Simulation summary

We ran r²SCAN+rVV10 on vanadium(III) oxyfluoride in No. 11 and found that its mean atomic volume is 9.9 Å^3/atom.